ordered ZnSnAs$_{0.5}$P$_{1.5}$ (space group C2, No. 5) by r2SCAN -> distance to the next valence band 0.00 eV
ReBa$_{2}$KN$_{4}$ (space group P2$_{1}$, No. 4) by r2SCAN -> distance to the next valence band 0.00 eV
Y$_{2}$TbLi$_{3}$S$_{6}$ (space group C2/m, No. 12) by r2SCAN -> distance to the next valence band 0.08 eV
ordered Cs$_{0.5}$Rb$_{1.5}$CdPb (space group Pm, No. 6) by r2SCAN -> distance to the next valence band 0.28 eV